Simulation summary

Compound	Symmetry	Case	Theory	Result
Mo	Im-3m	defect pair of copper and off-center fluorine, each replacing one molybdenum atom,, 108-site supercell, 3.29 Å apart, on lattice sites 2.73 Å apart, sharing 1 host neighbour, F beside 5 Mo	r2SCAN	relaxation volume change ΔV_rel on pairing 0.0 Å3; maximum host-atom displacement 0.10 Å; net Bader charge of copper -0.38 e; d_min(Cu-Mo) 2.70 Å; displacement of Cu from the ideal lattice site 0.13 Å; net Bader charge of fluorine -0.80 e
Cu	Fm-3m	Co-Mn pair (Co on Cu's site and Mn on Cu's site), 108-site supercell, 2.56 Å apart, on lattice sites 2.53 Å apart, sharing 4 host neighbours, parallel moments	r2SCAN	relaxation volume change ΔV_rel on pairing -0.4 Å3; maximum host-atom displacement 0.04 Å; net Bader charge of cobalt 0.13 e; d_min(Co-Cu) 2.52 Å; displacement of Co from the ideal lattice site 0.03 Å; net Bader charge of manganese 0.70 e